{"compound": "O-deficient site (V_O) with 2 F added, close to the monoclinic HfO2(001)/a-SiO2 interface", "system": "0.6 Å into the a-SiO2 from interface 1", "method": "r2SCAN meta-GGA", "remark": "one site in one model; not checked against measurements", "binding energy (positive if bound) relative to 2 free F atoms (Fermi level at mid-gap of monoclinic HfO2) [eV]": 9.42, "binding energy (positive if bound) relative to 2 free F atoms (Fermi level at the CBM of monoclinic HfO2) [eV]": 11.63}